## amorphous SiO2 with a surface OH density of 4.1 nm⁻², Nb atom (in Cl3Nb; bonded to 3 Cl, and to 2 O of the surface) of the adsorbed product of the step O-H* + O-NbCl4* → (O)2NbCl3* + HCl (earlier: NbCl5 binds at O-H and loses Cl as HCl), coverage 0.69 × 10¹⁴ cm⁻²
r2SCAN ΔSCF on r2SCAN+rVV10 geometries results
remark: not checked against measurements; one small patch, and a learned potential made the glass; the surface is metastable, as it has a lower form; the product may have lower forms; less sure for a transition metal in a compound
Nb 3d5/2 initial-state shift vs. Nb bound to 5 Cl in NbCl5(g): -0.10 eV